Computed values

WC predicts that monoclinic HfPdAu6 (No. 5) (remark: doubtful: it includes the strain energy of another functional's geometry) has a total energy with respect to the C2/m configuration with 50% unlike-atom pairs of 6.365 meV per atom.